Simulation summary

Calculations on Br5Cs2Li2Na (C2/m) with PET-OMat-S+D3(BJ) (machine-learned potential) (remark: doubtful: the cell and its end members may not have kept one structure) yield a mixing enthalpy with respect to C2/m Cs2Li3Br5 and C2/m Cs2Na3Br5 of -19.09 meV/atom.